DFT results

| formula | symmetry | system | theory | remark | result |
|---|---|---|---|---|---|
| GaS (gallium(II) sulfide) | Fm3̄m, No. 225 | - | PBE+D3(BJ) | - | density of states N(E) averaged over approximately EF ± 0.2 eV 0.416 states/eV per atom; ⟨vF⟩ 8.744 10⁵ m/s |
| NbN (niobium mononitride) | P6₃mc, No. 186 | - | DFT (PBE) | - | density of states N(E) averaged over approximately EF ± 0.2 eV 0.294 states/eV per atom; ⟨vF⟩ 3.217 10⁵ m/s; energy difference ΔE vs. the rock salt (B1) structure 211.9 meV per atom |
| GePdPt₃Si₃ | Pm, No. 6 | at 16 GPa | DFT (r2SCAN) | - | density of states N(E) averaged over approximately EF ± 0.2 eV 0.215 states/eV per atom |
| Co₅Ni₄Pd | P3m1, No. 156 | -0.75% biaxial strain in the (0001) plane | DFT (PBEsol) | - | density of states N(E) averaged over approximately EF ± 0.2 eV 1.027 states/eV per atom; near-EF spin polarization -68.20 %; maximum atom-resolved spin moment 1.739 Bohr magnetons; E_strain 1.956 meV per atom; average of the two in-plane principal stresses (tension taken as positive) -3.531 GPa |
| CuNi | Cmmm, No. 65 | - | vdW-DF-C09 | doubtful: the k-mesh, or the interpolation on it, may be too coarse | density of states N(E) averaged over approximately EF ± 0.2 eV 0.876 states/eV per atom; ⟨vF⟩ 3.286 10⁵ m/s |
| HfNTi | Cmmm, No. 65 | - | vdW-DF-C09 | - | density of states N(E) averaged over approximately EF ± 0.2 eV 0.450 states/eV per atom |
| HfSi (hafnium monosilicide) | Cmmm, No. 65 | - | optB88-vdW | - | density of states N(E) averaged over approximately EF ± 0.2 eV 0.448 states/eV per atom; ⟨vF⟩ 5.122 10⁵ m/s |
| RhRu₂ | Cmcm, No. 63 | -2% biaxial strain in the (100) plane | rSCAN | - | density of states N(E) averaged over approximately EF ± 0.2 eV 0.799 states/eV per atom |